Computed values

According to PBEsol on rescaled r2SCAN geometries, cleavage on the (11-20) plane of Bi (R-3m) (A7 structure, cut between atomic planes 2.27 Å apart) (remark: not checked against measurements; may depend on the slab's thickness) has a relaxed work of separation (both faces together, in the 1×1 cell) of 0.898 J/m².

According to r2SCAN + T-matrix and Boltzmann transport, Sr on In's site in ZnInGaO4 (R3m) (ordered model, charge -1, no free-carrier scattering, 1e20 defects/cm³) (remark: this method missed its lab check on dopants that give free carriers; the defect's scattering is probably a little low; the real, disordered material conducts heat much less well) has a mean phonon-defect scattering rate (0.5 THz) of 0.0071 ns⁻¹, a mean phonon-defect scattering rate (1 THz) of 0.10 ns⁻¹, a mean phonon-defect scattering rate (1.5 THz) of 0.51 ns⁻¹, a mean phonon-defect scattering rate (2 THz) of 38 ns⁻¹, a mean phonon-defect scattering rate (3 THz) of 27 ns⁻¹ and a mean phonon-defect scattering rate (4 THz) of 12 ns⁻¹.

According to r²SCAN, a Ga atom (bonded to 4 O and 1 H; to 4 O without the defect; 1.73 Å from the defect) at an O vacancy holding one H (charge +1; as H on metal; the missing O was bonded to 1 In and 2 Ga; nearest metals Ga at 1.7 Å, Ga at 2.1 Å, In at 2.5 Å, Ga at 3.0 Å and Zn at 3.6 Å) in amorphous mixed oxide of indium, gallium and zinc in the atomic proportions 3:2:1 (remark: such values missed their lab check; a learned potential made the glass) has a quadrupole coupling C_Q of ⁷¹Ga of 17.0 MHz and a field-gradient asymmetry η of 0.48.

At the PBE0-D3(BJ)//ωB97X-D3(BJ) level, the gas-phase dissociative ionization e⁻ + Hf(vinyl)(NMe2)3 → Hf(vinyl)(NMe2)2 + NMe2⁺ (rearranged) + 2 e⁻ (remark: not checked against measurements) shows a thermochemical threshold energy at 0 K of 9.90 eV.

According to r2SCAN ΔSCF, a Zn atom (neighbours O at 1.87, 1.89 and 1.90 Å; nearest metal Zn at 2.72 Å; 3.52 Å from the defect) at interstitial H (charge +1; as a hydroxyl; nearest metals Zn at 2.3 Å, Zn at 2.5 Å, In at 2.6 Å, In at 2.9 Å and Zn at 2.9 Å) in amorphous In-Zn oxide (In:Zn = 1:3) (remark: not checked against measurements; a learned potential made the glass; includes a lasting rearrangement of the glass; without the cell's charged background, about 0.2 eV higher per unit of positive charge) has a core-level Zn 2p binding-energy shift (relative to its element's mean in the defect-free film) of 0.60 eV.

At the HSE06 ΔSCF on r2SCAN+rVV10 geometries level, a C atom (bonded to 3 H and Pt; one of 3 alike) of intact adsorbed Pt(MeCp)Me3 on monoclinic ZrO₂(1̄11) hydroxylated to 4.5 bridged OH groups/nm² (surface concentration Γ = 0.75 nm⁻²) (remark: its lab check passed, but had no case like this) shows a core-level C 1s binding energy (from the vacuum level of the adsorbate-free surface, calibrated to one measured line) of 288.73 eV.

According to RPBE ΔSCF on r2SCAN+rVV10 geometries, a C atom (bonded to 3 H and C) of intact adsorbed Si(nPr)(OMe)3 on O(2×2)/Ru(0001) surface with hcp-site O at 1/4 ML coverage (surface concentration Γ = 0.57 nm⁻²) (remark: its lab check passed, but had no case like this) has a core-level C 1s binding energy (from the Fermi level, calibrated to one measured line) of 284.60 eV.

At the HSE06 on r2SCAN+rVV10 geometries level, Ga/Gd co-doped rocksalt AlN with 12.5% Ga and 12.5% Gd on the cation sites (σ = 0, single SQS configuration, Al₃₆Ga₆Gd₆N₄₈) (remark: the same calculation in r2SCAN+rVV10 missed its lab check) shows an energy relative to the wurtzite phase of 448.1 meV per formula unit.